Simulation summary

crystal	space group	theory	effective mass of electrons [m₀]
monoclinic Ag3F8Zn2	C2/m, monoclinic	r²SCAN	26.00